Calculated properties

G0W0@ωB97X-D3(BJ)//ωB97X-D3(BJ) gives gaseous InMe2(OSiH3) (name: dimethyl(siloxo)indium) (remark: not checked against measurements) an electron binding energy of occupied level 14, numbered downward from the highest with degenerate levels taken together of 28.8 eV. binary-encounter-Bethe (BEB) theory on G0W0 levels//ωB97X-D3(BJ) predicts that gaseous PCl2(SMe) (name: dichloro(methanethiolato)phosphine) (remark: not checked against measurements) has a total electron-impact ionization cross section at 70 eV of 17.3 Å², a total electron-impact ionization cross section at 100 eV of 16.4 Å², a total electron-impact ionization cross section at 200 eV of 12.4 Å², a total electron-impact ionization cross section at 500 eV of 7.02 Å² and a total electron-impact ionization cross section at 1000 eV of 4.18 Å². HISS predicts that interstitial hydrogen in amorphous indium tin zinc oxide (In:Sn:Zn = 4:1:1) (average over sites) (remark: a learned potential made the glass; not checked against measurements) has a lowest single-hop barrier, charge +1, proton hopping to another O of 0.64 eV. PBEsol gives interstitial B at the Σ5 (310)[001] symmetric tilt grain boundary in fcc Cu (coverage of 1 B per 0.20 nm² of grain boundary, strained in tension perpendicular to the boundary at 0 K without Poisson contraction, 40-site bicrystal supercell with a smallest lateral dimension of 3.6 Å and boundaries separated by 12 Å) (remark: not checked against measurements; too small to tell from the scatter between runs) a change in ideal tensile strength relative to the clean grain boundary of 8.6 %. rev-vdW-DF2 predicts that Al(CH3)2Cl adsorbed on Al/Cu-terminated θ-CuAl2(101) (remark: this method missed its lab check) has a surface binding energy of the adsorbate, E_b (negative if bound) of -1.25 eV and an E_form using solid Al and CH4, HCl and H2 gases as references of -1.10 eV. HISS + transition-state theory with r2SCAN prefactors gives Cl_i in amorphous InGaZnO4 with a low mass density of 4.75 g/cm³ (average over sites) (remark: a learned potential made the glass; not checked against measurements; a lower hop is often missed; one hop doesn't show how mobile it is) a log10 Γ for the lowest-barrier hop of Cl to another site, Γ in s⁻¹, q = -1, 100 °C of 0.3, a log10 Γ for the lowest-barrier hop of Cl to another site, Γ in s⁻¹, q = -1, 250 °C of 3.7 and a log10 Γ for the lowest-barrier hop of Cl to another site, Γ in s⁻¹, q = -1, 400 °C of 5.6. ωB97M-V//ωB97X-D3(BJ) gives the gas-phase dissociative ionization e⁻ + MgH(NEt2) → MgH + NEt2⁺ (rearranged) + 2 e⁻ (remark: not checked against measurements) a thermochemical threshold at 0 K of 8.18 eV. r2SCAN on r2SCAN+rVV10 geometries predicts that an N atom (bonded to 2 H and N) of intact adsorbed N2H4 on α-cristobalite SiO2(101) with 4.9 F per nm² (coverage 0.61 per nm²) has a net Bader charge of the nitrogen atom in the ground state of -0.77 e, a Bader charge of N with the core hole (hole charge included) of -0.90 e and a ΔN_Bader of the adsorbate (core-hole state minus ground state, overestimates charge transfer) of 0.11. rev-vdW-DF2 predicts that BCl2(a) → BCl(a) + Cl(a) on the Rh(100) facet (remark: not checked against measurements) has a reaction energy relative to isolated adsorbed species, without coadsorbate interactions of -1.22 eV. r2SCAN ΔSCF on r2SCAN+rVV10 geometries gives a B atom (bonded to 3 H, and to 3 Mo of the surface) of intact adsorbed BH3 on clean Mo(110) (adsorbate coverage of 0.89 per nm²) (remark: not checked against measurements) a B 1s BE shift from B with 3 bonded H neighbors in BH3 vapor (WF of the adsorbate-free surface added) of -4.87 eV, an initial-state B 1s binding energy shift (vs. B bound to 3 H in gaseous BH3, work function of the adsorbate-free surface added) of 0.25 eV and a final-state (FS) term of the B 1s CLS (ref. B bound to 3 H in BH3 gas, adsorbate-free surface WF added) of -5.12 eV. PBE0-D3(BJ) on a saddle from the learned potential OrbMol-v2 gives the gas-phase ligand-exchange reaction In(C2H5)(CH3)2 + Zn(C2H5)2 → In(C2H5)2(CH3) + Zn(C2H5)(CH3) (remark: not checked against measurements; DFT didn't confirm this saddle) a singlet transition-state energy without ZPE relative to the free reactants of -26.1 kJ/mol. HSE06 on r2SCAN geometries gives C-substituted InAlP2 (P-4m2, 12.5% of the Al sublattice, dopant concentration 1.4×10²¹ cm⁻³) (ordered (non-random) alloy, ordered array of neutral dopants, undoped-host r2SCAN cell, site point group Cs, SOC off) (remark: not checked against measurements; another form is close in energy, and other methods may prefer it) an energy of the conduction valley at 0.21 of the way from Γ to Z relative to the band edge in the undoped host of 0.136 eV and an energy of the R conduction valley above the CBM, undoped host of 0.327 eV.